Simulation summary

- dissociation of adsorbed Mo(NH3)F4 into adsorbed Mo(NH3)F3 and F on Mo/N-terminated β-Mo2N(001): rev-vdW-DF2 (remark: this method missed its lab check) barrier height from the adsorbed reactant to the transition state 1.08 eV
- bond-breaking step that turns adsorbed SiH2I into adsorbed SiHI plus hydrogen adatom on Ni/Si-terminated NiSi(111): RPBE//rev-vdW-DF2 barrier height from the adsorbed reactant to the transition state 0.66 eV
- the reaction CH3C(C)CH* → CH3CC* + CH* on Al/Sc-terminated Al3Sc(111): r2SCAN+rVV10//rev-vdW-DF2 (remark: the same calculation in rev-vdW-DF2 missed its lab check) barrier height from the adsorbed reactant to the transition state 1.33 eV
- reaction Ru(EtCp)(dmpd)* → Ru(cyclo[C(CHCH3)CHCHCHCH])(dmpd)* + H* on Ru(0001) precovered with 0.6 dmpd per nm², 1.59 nm² cell, dmpd: 2,4-dimethylpentadienyl: r2SCAN+rVV10//rev-vdW-DF2 (remark: the same calculation in rev-vdW-DF2 missed its lab check on clean surfaces' barriers) barrier height from the adsorbed reactant to the transition state 0.33 eV
- reaction Rh(Cp)* → Rh(cyclo[CCHCHCHCH])* + H* on Rh(211): rev-vdW-DF2 (remark: this method missed its lab check) barrier height from the adsorbed reactant to the transition state 1.01 eV
- the reaction CH3C(O)2CHC(CH3)O* → CH3C(CH)O* + CH3C(O)O* on Ir(111): optB88-vdW//rev-vdW-DF2 (remark: the same calculation in rev-vdW-DF2 missed its lab check) barrier height from the adsorbed reactant to the transition state 0.15 eV
- the reaction CH2NCH* → CHNCH* + H* on Al/Co-terminated CoAl(110): RPBE//rev-vdW-DF2 barrier height from the adsorbed reactant to the transition state 0.82 eV
- surface reaction Al(N(CH3)2)2Cl(ads) → Al(N(CH3)2)2(ads) + Cl(ads) on RuAl(100) with Al termination: r2SCAN+rVV10//rev-vdW-DF2 (remark: the same calculation in rev-vdW-DF2 missed its lab check) barrier height from the adsorbed reactant to the transition state 0.84 eV, transition-state energy relative to the gas-phase reactant -2.53 eV
- the reaction AlH(N(CH3)3)* → Al(N(CH3)3)* + H* on Ni(111): RPBE//rev-vdW-DF2 barrier height from the adsorbed reactant to the transition state 0.01 eV
- H-transfer step from adsorbed OOH to the W(110) surface, OOH* → O2* + H*: RPBE//rev-vdW-DF2 (remark: only an estimate, as no saddle converged) barrier height from the adsorbed reactant to the transition state 0.17 eV
- bond-breaking step that turns adsorbed AlH2(CH3) into adsorbed AlH(CH3) plus hydrogen adatom on Al/Ni-terminated NiAl(110): RPBE//rev-vdW-DF2 (remark: the top lies below the separated reactants or products) barrier height from the adsorbed reactant to the transition state -0.01 eV, transition-state energy relative to the gas-phase reactant -1.60 eV
- dissociation of adsorbed CH3CH2CH3 into adsorbed CH3CHCH3 and adsorbed H on the Si-terminated (021) surface of C49-TiSi2 (indexed with a < c < b): optB88-vdW//rev-vdW-DF2 (remark: the same calculation in rev-vdW-DF2 missed its lab check) barrier height from the adsorbed reactant to the transition state 1.49 eV, transition-state energy relative to the gas-phase reactant 1.14 eV
- surface reaction cyclo[CCHCHCHCH]* → CHCHCHCHC* over the Al/Ir-terminated (110) plane of IrAl: r2SCAN+rVV10//rev-vdW-DF2 (remark: the same calculation in rev-vdW-DF2 missed its lab check) barrier height from the adsorbed reactant to the transition state 0.77 eV
- the reaction N(CH3)3* → CH3N(CH2)CH3* + H* on Ni-terminated δ-Ni2Si(100) (axes b < a < c): rev-vdW-DF2 (remark: this method missed its lab check) barrier height from the adsorbed reactant to the transition state 1.07 eV, transition-state energy relative to the gas-phase reactant -0.44 eV
- Ta(CH3)2Cl2(ads) → Ta(CH3)Cl2(ads) + CH3(ads) on TaSi2(10-12) with Si termination: optB88-vdW//rev-vdW-DF2 (remark: the same calculation in rev-vdW-DF2 missed its lab check; the surface itself rearranges; the saddle has no imaginary mode on a rigid slab; the saddle is mainly another motion than the bond's breaking) barrier height from the adsorbed reactant to the transition state 0.22 eV
- elementary step CH3CHC* + * → CH2CHC* + H* on Al3Ti(110) with Al termination: rev-vdW-DF2 (remark: this method missed its lab check) barrier height from the adsorbed reactant to the transition state 1.33 eV